an orthorhombic BaAu2P4(001)/trigonal La2O3(0001) stack, coincidence cell 2 was studied in r²SCAN+rVV10, where its shortest interatomic distance across the interface equals 1.65 Å.
BaO(001) covered by Ag(001) was studied in r²SCAN+rVV10 with HSE06 band edges, where its n-type barrier height equals 1.89 eV.
Within r²SCAN+rVV10 with HSE06 band edges, the 2D heterostructure HfSe3/WSeTe (remark: unreliable, as it has next to no gap; this method failed a lab check: barrier for holes) is found to have a hole barrier from the bottom layer into the top layer of 0.933 eV.
Pmn21 Cu2CdSiS4(010) on P-6m2 GaSe(0001) was studied in r²SCAN+rVV10, where its work of interfacial separation equals 0.284 J/m^2, its shortest interatomic distance across the interface equals 3.24 Å and its interface dipole Δ equals 0.216 eV.
a tetragonal TaO2(100)/hexagonal Li3P(10-10) stack, coincidence cell 2 was studied in r²SCAN+rVV10, where its shortest interatomic distance across the interface equals 1.81 Å and its interface dipole Δ equals 2.17 eV.
Within r²SCAN+rVV10, an InSe(0001) (P63/mmc)/cubic RuSi(100) stack is found to have a work of interfacial separation of 0.776 J/m^2, a shortest interatomic distance across the interface of 2.47 Å and an interface dipole Δ of -0.136 eV.
Within r²SCAN+rVV10 with HSE06 band edges, rhombohedral CaCN2(01-12) deposited on orthorhombic SiSe2(110) is found to have a hole barrier from the film into the substrate of 0.768 eV and an electron barrier from the substrate into the film of 2.97 eV.
Within r²SCAN with HSE06 band edges, a-Al2O3 with a BaCd metal gate (remark: a learned potential made the glass; doubtful) is found to have a p-type barrier height of 5.05 eV.
Within r²SCAN+rVV10 with HSE06 band edges, trigonal Pr2O3(0001) deposited on tetragonal Ca4As2O(001) (remark: 4f levels left out) is found to have a hole barrier from the film into the substrate of -2.84 eV and an electron barrier from the substrate into the film of 0.496 eV.
Within r²SCAN+rVV10, a face-centered cubic Au(111)/tetragonal Zr3GeO8(101) stack is found to have a shortest interatomic distance across the interface of 2.32 Å and an interface dipole Δ of 0.649 eV.
Within HSE06 + SOC, the interface of Zn0.1875Cd0.8125Se with Cd0.875Mg0.125S0.5Se0.5, pseudomorphic on InP(001) is found to have an electron barrier from the first layer into the second layer of 0.0924 eV, a hole barrier from the first layer into the second layer of 0.343 eV, a computed band gap E_g of the first layer of 1.46 eV and a computed band gap E_g of the second layer of 1.89 eV.
a monoclinic B4C(010)/cubic YNiBi(110) stack was studied in r²SCAN+rVV10, where its work of interfacial separation equals 2.77 J/m^2, its shortest interatomic distance across the interface equals 2.00 Å and its interface dipole Δ equals 0.855 eV.
the interface of BaTiO3 with SrHf0.75Ti0.25O3, pseudomorphic on KTaO3(001) was studied in a dielectric-dependent hybrid + SOC, where its hole barrier from the first layer into the second layer equals 0.528 eV, its computed band gap E_g of the first layer equals 3.20 eV and its computed band gap E_g of the second layer equals 4.92 eV.
Within r²SCAN+rVV10, a tetragonal Ta3B2(100)/SiO2(001) (P41212) stack, coincidence cell 2 is found to have a shortest interatomic distance across the interface of 1.93 Å.
an orthorhombic FeAl3Si2(001)/tetragonal Cu2CdGeSe4(001) stack was studied in r²SCAN+rVV10 (remark: this method failed a lab check: work of separation), where its work of interfacial separation equals 1.72 J/m^2.
Within r2SCAN meta-GGA, Sc3GaN (Pm-3m) is found to have a bulk modulus B_0 of 119 GPa.